Within PBEsol, carbon impurity at the Σ5 (210)[001] symmetric tilt boundary in fcc rhodium (areal solute density 1.24 atoms/nm²) (remark: the same calculation in r2SCAN missed its lab check) is found to have a ΔE$_{seg}$ of the lowest-energy segregation site vs. the most stable bulk Rh site (negative = favourable) of -1.09 eV. Within ωB97X-D3(BJ), gaseous ZrCl3(OMe)⁻ (doublet, anion of: trichloro(methoxo)zirconium) is found to have an E$_{ZPE}$ of 1.201 eV. Se$_\text{N}$ in β-silicon nitride (N sublattice position coordinated by 3 Si atoms, mean separation 1.74 Å, total spin magnetization 0 μB (charge state +1), 1 μB (charge state 0), metastable state of the 0 defect) was studied in DD-r2SCAN (remark: one charge is never the lowest (negative U); such values missed their lab check), where its relaxation energy in charge state +1, from the equilibrium geometry of charge state 0 equals 1.85 eV, its mean number of phonons emitted (Huang–Rhys factor) on relaxing in charge state +1 from the charge 0 geometry equals 31, its effective phonon energy at charge +1, +1/0 configuration coordinate equals 57 meV, its effective phonon energy at charge 0, +1/0 configuration coordinate equals 57 meV and its emission FWHM at 0 K for hole capture in charge state 0 equals 0.82 eV. Within RPBE//r2SCAN+rVV10, the reaction Al* + 3 F* + 2 SiBr4(g) → Al vacancy + AlFBr2(g) + 2 SiFBr3(g) at a top Al atom (originally bonded to 3 F and 3 O) on fluorinated α-Al2O3(0001), with 10.2 F per nm² (in a rebuilt form of the surface, 1.37 nm² cell) (remark: r2SCAN+rVV10 missed its lab check on which materials etch; the starting site has a lower form; the surface has many rebuilt forms, and lower ones may exist) is found to have an overall ΔE per removed atom of 2.32 eV.